According to harmonic transition-state theory on RPBE//rev-vdW-DF2, Si2(a) → 2 Si(a) over Ru(10-15) (remark: an adsorbate's atoms are at most weakly bonded to each other) has a log10 of the forward rate constant in s⁻¹ (200 °C) of 5.0, a log10 of the forward rate constant in s⁻¹ (300 °C) of 6.3 and a log10 of the forward rate constant in s⁻¹ (400 °C) of 7.3.